Computed values

Mo(110) slab with a p(2×1) array of O adatoms in threefold-coordinated hollows (½ monolayer), surface Mo atom (bonded to O and 10 Mo, and to O of the adsorbate; 1.1 Å below the adsorbate-free surface's top heavy atom) beside intact adsorbed EtCOOH, coverage 0.89 per nm² by r2SCAN+rVV10 → bonded Mo–O distance 2.11 Å, lower end of the Mo–Mo bond-length range 2.62 Å, largest bond length d(Mo–Mo) 3.17 Å, d(Mo–O_ads) 2.18 Å
NiSi(010) (clean surface, Pnma indexing, b = shortest axis), Mo atom (in Cl3MoO; bonded to O and 3 Cl, and to Si of the surface) of reacted MoOCl4 (split into Cl3MoO (on Ni and Si) and Cl (on Si)), coverage 0.89 per nm² by r2SCAN+rVV10 (remark: the thin slab distorts; the surface is metastable, as it has a lower form; other products may be lower) → bonded Mo–O distance 1.88 Å, smallest bond length d(Mo–Cl) 2.25 Å, length of the longest molybdenum–chlorine bond 2.44 Å, d(Mo–Si_surf) 2.43 Å, vertical offset Δz from the highest non-H atom of the pre-adsorption surface 2.0 Å
adsorbate-free Al(111), Mo atom (in ClMoO2; bonded to 2 O and Cl, and to Al of the surface) of the adsorbed product of the step MoO2Cl2 → MoO2Cl* + Cl*, coverage 0.91 per nm² by r2SCAN+rVV10 (remark: not fully relaxed in its magnetic state; the product may have lower forms) → bonded Mo–O distance 1.83 Å, bonded Mo–Cl distance 2.31 Å, d(Mo–Al_surf) 2.53 Å, vertical offset Δz from the highest non-H atom of the pre-adsorption surface 2.1 Å
Si(100)-(2×1), with one NH2 and one H on each dimer, and every NH2 on the same side of the row, Mo atom (in Cl2MoO; bonded to O and 2 Cl, and to 2 N of the surface) of reacted MoO2Cl2 (split into Cl2MoO (on N) and O (on Si)), coverage 0.85 per nm² by r2SCAN+rVV10 (remark: other products may be lower) → bonded Mo–O distance 1.65 Å, smallest bond length d(Mo–Cl) 2.35 Å, length of the longest molybdenum–chlorine bond 2.39 Å, minimum adsorbate–substrate bond length d(Mo–N) 2.20 Å, longest Mo–N(surf) bond length 2.36 Å, vertical offset Δz from the highest non-H atom of the pre-adsorption surface 1.1 Å